DFT results

We ran DFT-HSE06 on cubic Pt₄Al₃GaGe₄ (space group P4̄3m, cubic) and found that its energy of formation is -0.71 eV per atom.
We ran MACE-MPA-0 (machine-learned potential) on TiNbRu3Ga (space group Amm2) (remark: without LO-TO splitting) and found that its top optical phonon is 269 cm⁻¹.